crystal; system; functional; remark; result
amorphous oxide of Ga and Zn in the atomic ratio 5:1; "O atom (bonded to 2 Ga and 1 Zn; 3.24 Å from the defect) at an O vacancy holding one H (charge +1; as H on metal; the missing O was bonded to 3 Ga; nearest metals Ga at 1.7 Å, Ga at 2.7 Å, Ga at 2.8 Å, Ga at 3.1 Å and Ga at 3.4 Å)"; r²SCAN; "such values missed their lab check; a learned potential made the glass"; "¹⁷O NMR quadrupolar coupling parameter C_Q 4.61 MHz; quadrupole asymmetry parameter η 0.32"
low-cristobalite SiO2 (101) facet terminated by single silanols at 4.9/nm²; "N atom (in F4H3N2W; bonded to 2 H, N and W) of the adsorbed product of the step O-WF5* + N2H4 → O-WF4(NHNH2)* + HF (earlier: WF6 binds at O-H and loses F as HF), 0.61 nm⁻² coverage"; PBEsol ΔSCF on r2SCAN+rVV10 geometries; "not checked against measurements; the product may have lower forms"; N 1s CLS vs. the N site with 2 H and one N as bonded neighbors in gas-phase N2H4 1.61 eV
Si(100)-(2×1) with two F atoms per dimer, one at each end; "N atom (in C2H6N; bonded to 2 C, and to Si of the surface) of reacted Ta(NMe2)5 (split into C8H24FN4Ta (with F from the slab, with no bond to the surface) and C2H6N (on Si)), 0.85 nm⁻² coverage"; r2SCAN ΔSCF on r2SCAN+rVV10 geometries; "its lab check passed, but had no case like this; other products may be lower"; N 1s core ionization energy (relative to the vacuum level of the surface with no adsorbate, calibrated using one experimental peak) 404.03 eV
amorphous multicomponent oxide with In, Ga and Zn cations in a mole ratio of 1:2:1; "Zn atom (neighbours O at 1.94, 1.95, 2.02 and 2.05 Å; nearest metal Ga at 2.97 Å; 2.21 Å from the defect) at interstitial H (charge +1; as a hydroxyl; nearest metals Zn at 2.2 Å, Zn at 2.6 Å, Ga at 2.7 Å, Ga at 2.8 Å and In at 2.9 Å)"; r2SCAN ΔSCF; "not checked against measurements; a learned potential made the glass; without the cell's charged background, about 0.2 eV higher per unit of positive charge"; core-electron binding energy shift ΔCEBE of Zn 2p from the Zn mean in the defect-free film -0.02 eV